Simulation summary

At the DFT-r2SCAN level, neutral Pt on the Hf site (next to 1 S and 5 Se) in a sheet of Hf$_{2}$Pt$_{3}$S$_{7}$Se$_{3}$ (30-atom cell) (remark: doubtful) shows a VBM depth below vacuum of 5.9 eV. At the DFT-r2SCAN level, a BaSnS$_{3}$(0 0 1) slab [No. 62] (7.3 Å film) shows a VBM depth below vacuum of 4.8 eV.